In0.125Al0.875As/In0.4375Ga0.5625P heterostructure grown on GaAs(001)
functional: HSE06 with spin–orbit coupling
barrier height for electrons going from In0.125Al0.875As to In0.4375Ga0.5625P: 0.033 eV
barrier height for holes going from In0.125Al0.875As to In0.4375Ga0.5625P: 0.053 eV
calculated bandgap of In0.125Al0.875As: 1.869 eV
calculated bandgap of In0.4375Ga0.5625P: 1.955 eV